First-principles data

Crystal & Symmetry & Functional & Result \\
\hline
BaN$_4$Ti$_2$Zn & No. 7 & PET-MAD, harmonic, on a structure that the potential relaxed and DFT didn't & lowest zone-center optical phonon frequency (MLIP, imaginary shown as negative) 54 cm^-1; MLIP highest zone-center phonon frequency without the non-analytical correction 929 cm^-1; lowest phonon frequency at cell-doubling wavevectors from a machine-learning potential (negative if imaginary) 32 cm^-1; largest imaginary phonon frequency from a machine-learning potential (given as negative, 0 if none) 0 cm^-1; maximum phonon frequency (machine-learning potential) 929 cm^-1; average phonon frequency from a machine-learning interatomic potential 354 cm^-1 \\
Nb$_2$O$_5$Sr$_2$ & No. 63 & PET-MAD, harmonic, on a structure that the potential relaxed and DFT didn't & lowest zone-center optical phonon frequency (MLIP, imaginary shown as negative) 17 cm^-1; MLIP highest zone-center phonon frequency without the non-analytical correction 646 cm^-1; lowest phonon frequency at cell-doubling wavevectors from a machine-learning potential (negative if imaginary) -78 cm^-1; largest imaginary phonon frequency from a machine-learning potential (given as negative, 0 if none) -78 cm^-1; maximum phonon frequency (machine-learning potential) 739 cm^-1 \\
Al$_2$CuGaO$_5$ & No. 11 & PET-MAD, harmonic, on a structure that the potential relaxed and DFT didn't & lowest zone-center optical phonon frequency (MLIP, imaginary shown as negative) 34 cm^-1; MLIP highest zone-center phonon frequency without the non-analytical correction 852 cm^-1; lowest phonon frequency at cell-doubling wavevectors from a machine-learning potential (negative if imaginary) 17 cm^-1; largest imaginary phonon frequency from a machine-learning potential (given as negative, 0 if none) 0 cm^-1; maximum phonon frequency (machine-learning potential) 852 cm^-1; average phonon frequency from a machine-learning interatomic potential 428 cm^-1 \\
OZn$_3$ & No. 17 & PET-MAD, harmonic, on a structure that the potential relaxed and DFT didn't & lowest zone-center optical phonon frequency (MLIP, imaginary shown as negative) 9 cm^-1; MLIP highest zone-center phonon frequency without the non-analytical correction 569 cm^-1; lowest phonon frequency at cell-doubling wavevectors from a machine-learning potential (negative if imaginary) -28 cm^-1; largest imaginary phonon frequency from a machine-learning potential (given as negative, 0 if none) -28 cm^-1; maximum phonon frequency (machine-learning potential) 592 cm^-1 \\